r2SCAN+rVV10 gives Na2CdPuSe4 (P2/m) an E_hull of 27 meV/atom, an E_coh per atom of 3.57 eV atom⁻¹, a ρ_calc of 6.03 g/cm^3 and a formation energy E_f calculated with spin–orbit coupling (SOC) of -1.313 eV atom⁻¹.
r2SCAN+rVV10 predicts that rhombohedral mercury cadmium sulfide HgCdS2 (R-3m) has an E_hull of 106 meV/atom, an E_coh per atom of 2.46 eV atom⁻¹, a ρ_calc of 6.03 g/cm^3 and a formation energy E_f calculated with spin–orbit coupling (SOC) of -0.416 eV atom⁻¹.